Crystal	Symmetry	Theory	Remark	Formation energy [eV per atom]
Al5 Mo1 Ti2	Pmmm	HSE06 hybrid DFT	doubtful: it includes the strain energy of another functional's geometry	-0.40
B8 Cr3 V1	P6/mmm	r2SCAN meta-GGA	-	-0.45
Na4Ag2BrCl5	Cmmm	GGA-PBEsol	-	-1.36
Cl6 Cu2 Na1 Sc1	R-3	GGA-PBEsol	-	-1.40
N1 P3 Pt2	P2_1	MS-PBEl	-	-0.33
Al1 As5 Ga4	I-4	GGA-PBEsol	-	-0.34
Ba3 Br1 Pb1 Sb1 Se2	Immm	GGA-PBEsol	-	-1.45
Al6 Co1 Zn2	P-62m	GGA-PBEsol	-	-0.14